First-principles data

Within rev-vdW-DF2, MoCp2Cl2 adsorbed on Mo(110) precovered with 11.4 O per nm² (cell cross-section 1.75 nm^2) (remark: the layer has a lower arrangement that the search missed) is found to have a nearest surface Mo distance from adsorbate Cl of 2.50 Å, a longest intra-adsorbate Mo-C bond length of 2.42 Å, a longest intra-adsorbate C-C bond length of 1.44 Å and a longest intra-adsorbate Mo-Cl bond length of 2.53 Å.